Computed values

| Compound | Space group | System | Theory | Result |
|---|---|---|---|---|
| tetragonal Ba2GaTaO6 | P4/mmm | - | DFT-PBE | elastic constant C33 185.3 GPa; elastic constant C44 99.17 GPa; Poisson's ratio (Hill average) 0.235; longitudinal speed of sound in a polycrystal 5.947 km/s; transverse speed of sound in a polycrystal 3.502 km/s; elastic Debye temperature 483.4 K |
| orthorhombic HFeSe2 | Pnnm | -2% (001) biaxial strain | DFT-PBE | largest spin moment on one atom 0.786 μB; energy relative to the unstrained cell 6.792 meV/atom; mean in-plane stress, positive in tension -4.072 GPa |